Computed values

1. triclinic MnScSb2O6 (P-1, #2): r²SCAN+rVV10 shear modulus μ 25 GPa, tensile modulus 63 GPa
2. orthorhombic Ca3(CO2)(SO4)3 (C222, #21): r2SCAN D_calc 2.77 g cm⁻³, E_hull (compound itself excluded from the hull) 24 meV per atom, crystal binding energy relative to isolated atoms 5.20 eV atom⁻¹